Relaxed structures from a DFT study of the reaction GaCl3(g) → GaCl2* + Cl* (dissociative adsorption; GaCl2 goes to the P atom and Cl to the Ga atom) at two bonded surface atoms (bare Ga and bare P) on clean GaP(110)

They can include metastable forms, forms that only their symmetry keeps from distorting, and reference structures, such as a clean host or a free molecule. Many lattices were held, and may come from another functional. Learned potentials proposed many of the starting structures, and made any amorphous part.

A slab (3 Cl, 31 Ga, 12 H and 30 P atoms), relaxed in r2SCAN+rVV10 with the first 24 atoms held:
76
Lattice="11.5332 0 0 0 10.8736 0 0 0 25" pbc="T T F"
H 1.922 3.625 6
H 5.767 3.625 6
H 9.611 3.625 6
H 1.922 9.062 6
H 5.767 9.062 6
H 9.611 9.062 6
H 0 0.534 6.114
H 3.844 0.534 6.114
H 7.689 0.534 6.114
H 0 5.97 6.114
H 3.844 5.97 6.114
H 7.689 5.97 6.114
P 0 1.359 7.282
P 3.844 1.359 7.282
P 7.689 1.359 7.282
Ga 1.922 2.718 7.282
Ga 5.767 2.718 7.282
Ga 9.611 2.718 7.282
P 0 6.796 7.282
P 3.844 6.796 7.282
P 7.689 6.796 7.282
Ga 1.922 8.155 7.282
Ga 5.767 8.155 7.282
Ga 9.611 8.155 7.282
P 1.919 4.016 9.215
P 5.768 4.017 9.214
P 9.61 4.011 9.218
Ga 3.843 5.375 9.18
Ga 7.692 5.377 9.182
Ga 11.529 5.377 9.182
P 1.921 9.445 9.221
P 5.767 9.445 9.221
P 9.61 9.448 9.222
Ga -0.001 10.806 9.179
Ga 3.844 10.799 9.161
Ga 7.689 10.806 9.178
P 3.844 1.29 11.09
P 7.694 1.27 11.131
P 11.527 1.27 11.132
Ga 1.908 2.642 11.106
Ga 5.78 2.642 11.104
Ga 9.611 2.65 11.121
P 3.843 6.71 11.123
P 7.691 6.718 11.125
P 11.528 6.718 11.125
Ga 1.918 8.076 11.123
Ga 5.768 8.077 11.123
Ga 9.609 8.091 11.13
P 1.919 4.044 13.016
P 5.767 4.046 13.012
P 9.61 4.053 13.031
Ga 3.843 10.73 12.963
Ga -0.001 5.43 13.134
Ga 3.843 5.423 13.133
Ga 7.688 5.43 13.133
P 1.912 9.419 13.055
P 5.774 9.42 13.056
P 9.608 9.454 13.076
Ga 0.007 10.805 13.113
Ga 7.677 10.808 13.113
Ga 9.607 2.324 14.556
Ga 1.761 2.353 14.557
Ga 5.915 2.357 14.556
Ga 9.608 7.698 14.618
Ga 1.956 7.825 14.794
Ga 5.729 7.825 14.793
P 3.84 1.287 14.9
P 7.725 1.134 15.194
P 11.486 1.13 15.194
P 3.842 6.526 15.166
P 0.01 6.581 15.184
P 7.675 6.58 15.183
Cl 2.051 9.349 16.747
Cl 5.637 9.341 16.744
Ga 3.846 10.729 16.736
Cl 3.862 0.884 18.609

A slab (3 Cl, 31 Ga, 12 H and 30 P atoms), relaxed in r2SCAN+rVV10 with the first 24 atoms held:
76
Lattice="11.5332 0 0 0 10.8736 0 0 0 25" pbc="T T F"
H 1.922 3.625 6
H 5.767 3.625 6
H 9.611 3.625 6
H 1.922 9.062 6
H 5.767 9.062 6
H 9.611 9.062 6
H 0 0.534 6.114
H 3.844 0.534 6.114
H 7.689 0.534 6.114
H 0 5.97 6.114
H 3.844 5.97 6.114
H 7.689 5.97 6.114
P 0 1.359 7.282
P 3.844 1.359 7.282
P 7.689 1.359 7.282
Ga 1.922 2.718 7.282
Ga 5.767 2.718 7.282
Ga 9.611 2.718 7.282
P 0 6.796 7.282
P 3.844 6.796 7.282
P 7.689 6.796 7.282
Ga 1.922 8.155 7.282
Ga 5.767 8.155 7.282
Ga 9.611 8.155 7.282
P 1.922 4.019 9.213
P 5.769 4.011 9.224
P 9.61 4.013 9.217
Ga 3.851 5.375 9.182
Ga 7.687 5.375 9.181
Ga 11.53 5.373 9.177
P 1.923 9.445 9.222
P 5.769 9.443 9.223
P 9.61 9.45 9.217
Ga 0 10.807 9.179
Ga 3.848 10.799 9.157
Ga 7.688 10.81 9.178
P 3.854 1.313 11.069
P 7.692 1.28 11.12
P 11.529 1.283 11.124
Ga 1.911 2.651 11.106
Ga 5.795 2.669 11.145
Ga 9.606 2.656 11.122
P 3.846 6.701 11.138
P 7.692 6.711 11.129
P 11.528 6.712 11.12
Ga 1.922 8.066 11.115
Ga 5.769 8.071 11.124
Ga 9.609 8.085 11.116
Ga 3.86 10.755 12.921
P 1.926 4.048 13.025
P 9.601 4.037 13.048
P 1.916 9.448 13.034
P 5.788 9.442 13.05
P 9.602 9.47 13.036
P 5.777 4.003 13.074
Ga 7.669 5.412 13.137
Ga 11.521 5.408 13.116
Ga 11.531 10.814 13.095
Ga 7.685 10.856 13.115
Ga 3.882 5.4 13.153
Ga 1.727 2.339 14.543
Ga 9.581 2.293 14.57
Ga 9.596 7.73 14.57
Ga 1.92 7.768 14.667
Ga 5.751 7.78 14.715
P 3.864 1.375 14.829
Ga 5.993 2.621 14.967
P 7.729 1.099 15.181
P 11.476 1.111 15.189
P 3.828 6.567 15.176
P 7.693 6.594 15.187
P 11.518 6.587 15.159
Ga 3.781 10.486 16.212
Cl 5.702 3.716 16.833
Cl 2.032 9.4 16.889
Cl 5.564 9.429 16.869

A slab (3 Cl, 31 Ga, 12 H and 30 P atoms), relaxed in r2SCAN+rVV10 with the first 24 atoms held:
76
Lattice="11.5332 0 0 0 10.8736 0 0 0 25" pbc="T T F"
H 1.922 3.625 6
H 5.767 3.625 6
H 9.611 3.625 6
H 1.922 9.062 6
H 5.767 9.062 6
H 9.611 9.062 6
H 0 0.534 6.114
H 3.844 0.534 6.114
H 7.689 0.534 6.114
H 0 5.97 6.114
H 3.844 5.97 6.114
H 7.689 5.97 6.114
P 0 1.359 7.282
P 3.844 1.359 7.282
P 7.689 1.359 7.282
Ga 1.922 2.718 7.282
Ga 5.767 2.718 7.282
Ga 9.611 2.718 7.282
P 0 6.796 7.282
P 3.844 6.796 7.282
P 7.689 6.796 7.282
Ga 1.922 8.155 7.282
Ga 5.767 8.155 7.282
Ga 9.611 8.155 7.282
P 1.92 4.017 9.213
P 5.769 4.017 9.214
P 9.61 4.011 9.216
Ga 3.844 5.375 9.18
Ga 7.692 5.378 9.181
Ga 11.529 5.376 9.18
P 1.922 9.444 9.22
P 5.768 9.444 9.222
P 9.61 9.448 9.221
Ga -0.001 10.804 9.177
Ga 3.845 10.797 9.16
Ga 7.688 10.805 9.177
P 3.844 1.29 11.089
P 7.694 1.271 11.128
P 11.528 1.269 11.128
Ga 1.907 2.641 11.1
Ga 5.78 2.642 11.102
Ga 9.611 2.65 11.117
P 3.844 6.71 11.123
P 7.693 6.717 11.125
P 11.53 6.718 11.122
Ga 1.919 8.076 11.122
Ga 5.769 8.075 11.123
Ga 9.611 8.089 11.126
P 1.921 4.046 13.008
P 5.769 4.044 13.011
P 9.612 4.054 13.026
Ga 3.845 10.73 12.963
Ga 0.002 5.43 13.13
Ga 3.846 5.423 13.132
Ga 7.688 5.428 13.133
P 1.915 9.418 13.055
P 5.775 9.418 13.055
P 9.611 9.454 13.07
Ga 0.012 10.803 13.108
Ga 7.679 10.804 13.107
Ga 9.612 2.319 14.537
Ga 1.765 2.353 14.544
Ga 5.922 2.351 14.551
Ga 9.615 7.696 14.607
Ga 1.961 7.824 14.794
Ga 5.734 7.823 14.792
P 3.844 1.288 14.9
P 7.734 1.13 15.185
P 11.491 1.131 15.185
P 3.847 6.524 15.167
P 0.014 6.58 15.18
P 7.681 6.581 15.181
Cl 2.055 9.346 16.745
Cl 5.641 9.342 16.746
Ga 3.85 10.729 16.738
Cl 3.853 0.885 18.611
